{"formula": "amorphous In-Ga-Zn-O (In:Ga:Zn = 4:2:3)", "case": "O atom (bonded to 2 In and 2 Zn at 1.92 to 2.13 Å), defect-free, quenched sample 2", "xc": "HSE06 on r2SCAN geometries", "remark": "such values missed their lab check; a learned potential made the glass", "¹⁷O quadrupolar coupling constant C_Q [MHz]": -0.91}
{"formula": "CrB-type AlZr", "sg": "Cmcm", "case": "r2SCAN structure, axes a < c < b", "xc": "r2SCAN + SOC + Boltzmann transport with a constant mean free path", "remark": "the same calculation in r2SCAN missed its lab check; so anisotropic that a polycrystal's value can lie far from the mean", "ordinary R_H (B ∥ a, B → 0, 295 K) [×10⁻¹⁰ m³/C]": 12.2, "weak-field ordinary Hall coefficient at 295 K with the magnetic field along the b axis [×10⁻¹⁰ m³/C]": 1.28, "295 K low-field ordinary Hall coefficient (B along c, electrons negative, holes positive) [×10⁻¹⁰ m³/C]": 1.34, "orientation-averaged normal Hall coefficient at 295 K (low field, negative for n-type conduction) [×10⁻¹⁰ m³/C]": 4.94}
{"formula": "amorphous SiO2 with 4.1 OH groups/nm²", "case": "C atom (bonded to 2 H, C and Al; one of 3 alike) of intact adsorbed AlEt3, coverage 0.69 per nm²", "xc": "PBEsol ΔSCF on r2SCAN+rVV10 geometries", "remark": "its lab check passed, but had no case like this; one small patch, and a learned potential made the glass; the surface is metastable, as it has a lower form; at best metastable, as a reacted form is lower", "C 1s core-level binding energy (CLBE, from the surface's pre-adsorption vacuum level, aligned to one measured peak) [eV]": 288.47}
{"formula": "TiN(111) + 1 ML O (next-layer N sites) + 1/3 ML H (on O)", "case": "MoO2Cl2 adsorbed, 0.93 nm² cell, gas at 10 Pa", "xc": "transition-state theory on rev-vdW-DF2//r2SCAN+rVV10", "remark": "not checked against measurements; crowded by its periodic images; the adsorbed molecule is an ion", "lg θ_eq for molecular adsorption at 250 °C, with no reactions considered": -3.8}
{"formula": "hydroxylated monoclinic ZrO2(-111), with 4.5 bridging OH per nm²", "case": "band of the symmetric Mo-O stretch of O bonded to Mo and Zr (mixed with the skeletal bend at Zr bonded to seven O; one mode per cell) at the reacting site after the step O-H* + MoO2Cl2 → O-MoO2Cl* + HCl, 1.3 nm² cell", "xc": "r2SCAN+rVV10", "remark": "not checked against measurements; the product may have lower forms", "IR intensity per cell with the field normal to the surface [km/mol]": 60}
{"formula": "solid In(CH2tBu)2(acac) (CH2tBu has SMILES CC(C)(C)[CH2-])", "case": "molecular crystal, space group P-1, 2 formula units per primitive cell", "xc": "rev-vdW-DF2", "remark": "this method missed its lab check on differences between like compounds", "change in zero-point vibrational energy (ZPVE) upon sublimation [kJ mol⁻¹]": -4.4}
{"formula": "N + V system (two neutral atoms in free space)", "case": "lowest electronic state found, head-on collision, by centre-of-mass energy", "xc": "scalar-relativistic r2SCAN", "remark": "not checked against measurements; r2SCAN's free V atom has a configuration that isn't the lowest in CCSD(T)", "minimum interatomic separation R_min in a collision at 1 eV [Å]": 1.188, "minimum interatomic separation R_min in a collision at 3 eV [Å]": 1.147, "minimum interatomic separation R_min in a collision at 10 eV [Å]": 1.048, "minimum interatomic separation R_min in a collision at 30 eV [Å]": 0.904, "minimum interatomic separation R_min in a collision at 100 eV [Å]": 0.716}
{"formula": "Co", "sg": "P6_3/mmc", "case": "freestanding NW (wire axis ∥ [0001], D = 1.05 nm), 33 atoms per repeat, 300 K, current along the wire", "xc": "RPBE on rescaled PBEsol geometries", "remark": "not checked against measurements; a lower magnetic state may have been missed; the k-mesh may miscount a channel", "ballistic conductance G_b with E_F shifted by -0.2 eV [G₀]": 8.68, "ballistic conductance G_b with E_F shifted by -0.1 eV [G₀]": 9.34, "ballistic conductance G_b with E_F shifted by +0.1 eV [G₀]": 10.3, "ballistic conductance G_b with E_F shifted by +0.2 eV [G₀]": 10.3}